With DFT-PBEsol, we obtain for Sn5SSe2Te2 (R3m) (on the lattice of Pb5SSe2Te2) a mean nearest-neighbour distance of 2.978 angstrom and a ⟨d⟩ from the Sn site to its 6 NNs of 3.105 angstrom. With DFT-r2SCAN, we obtain for BaSr₂Ga₃Sn₃H₃ (R3, No. 146) (constrained to the BaSr₂In₃Sn₃H₃ lattice) a mean nearest-neighbour distance of 2.249 angstrom and a mean first-shell distance at the Ga site of 1.723 angstrom. Calculations on ZrAuAl₂ (P4/mmm, No. 123) (constrained to the ZrAuGa₂ lattice) with DFT-r2SCAN yield a mean nearest-neighbour distance of 2.886 angstrom and a ⟨d⟩ from the Al site to its 12 NNs of 2.913 angstrom. With DFT-r2SCAN, we obtain for Ge₂Si₂C (R3m, No. 160) (biaxially strained by +2.4% in the (0001) plane, cell otherwise fixed) a mean nearest-neighbour distance of 2.162 angstrom, a shortest Si nearest-neighbour distance of 1.881 angstrom and a largest Si–ligand distance in the first coordination shell of 2.401 angstrom. With DFT-r2SCAN, we obtain for NaLuAs2O7 (C2) (on the lattice of NaScAs2O7) a mean nearest-neighbour distance of 1.760 angstrom and a ⟨d⟩ from the Lu site to its 6 NNs of 2.164 angstrom. With DFT-r2SCAN, we obtain for Li₂AgBiBr₆ (R3, No. 146) (constrained to the Li₂AgBiCl₆ lattice) a mean nearest-neighbour distance of 2.578 angstrom and a ⟨d⟩ from the Br site to its 4 NNs of 2.696 angstrom. Calculations on ordered Na₀.₅Li₀.₅AuPbTe₂ (P2, No. 3) (-3% [100] uniaxial strain, lateral dimensions fixed) with DFT-HSE06 yield a mean nearest-neighbour distance of 2.780 angstrom, a shortest Te nearest-neighbour distance of 2.584 angstrom and a largest Te–ligand distance in the first coordination shell of 2.586 angstrom. With DFT-r2SCAN, we obtain for In₃GaAl₃As₇ (R3m, No. 160) (constrained to the In₃GaAl₃Sb₇ lattice) a mean nearest-neighbour distance of 2.688 angstrom and a ⟨d⟩ from the As site to its 4 NNs of 2.744 angstrom. With r²SCAN+D3(BJ), we obtain for bismuthinite (Bi₂S₃) (Pnma, No. 62) (biaxially strained by +1.5% in the (100) plane, cell otherwise fixed) a mean nearest-neighbour distance of 2.645 angstrom, a shortest S nearest-neighbour distance of 2.592 angstrom and a largest S–ligand distance in the first coordination shell of 3.046 angstrom. Calculations on Hf₃WO₈ (Immm, No. 71) (constrained to the Ir₃WO₈ lattice) with DFT-r2SCAN yield a mean nearest-neighbour distance of 1.958 angstrom and a ⟨d⟩ from the Hf site to its 6 NNs of 2.009 angstrom. Calculations on ordered Sc₀.₅In₀.₂₅Al₀.₂₅N (P4mm, No. 99) (biaxially strained by +2.25% in the (001) plane, cell otherwise fixed) with DFT-HSE06 yield a mean nearest-neighbour distance of 2.127 angstrom, a shortest In nearest-neighbour distance of 2.175 angstrom and a largest In–ligand distance in the first coordination shell of 2.314 angstrom. With DFT-r2SCAN, we obtain for C54 TiSi₂ (Fddd, No. 70) (+2.4% [100] uniaxial strain, lateral dimensions fixed) a mean nearest-neighbour distance of 2.543 angstrom, a shortest Si nearest-neighbour distance of 2.535 angstrom and a largest Si–ligand distance in the first coordination shell of 2.835 angstrom. Calculations on CaAuGe (P6̄m2, No. 187) (constrained to the BaAuGe lattice) with DFT-PBEsol yield a mean nearest-neighbour distance of 2.874 angstrom and a ⟨d⟩ from the Ca site to its 12 NNs of 3.514 angstrom. With DFT-r2SCAN, we obtain for Cu₂Al (Fm3̄m, No. 225) (constrained to the Au₂Al lattice) a mean nearest-neighbour distance of 2.616 angstrom and a ⟨d⟩ from the Cu site to its 4 NNs of 2.616 angstrom. With DFT-r2SCAN, we obtain for Ta₄Cr (R3̄m, No. 166) (constrained to the V₄Cr lattice) a mean nearest-neighbour distance of 2.515 angstrom and a mean first-shell distance at the Ta site of 2.657 angstrom. Calculations on SnSi₂ (I4₁/amd, No. 141) (constrained to the GeSi₂ lattice) with DFT-r2SCAN yield a mean nearest-neighbour distance of 2.330 angstrom and a ⟨d⟩ from the Sn site to its 4 NNs of 2.447 angstrom.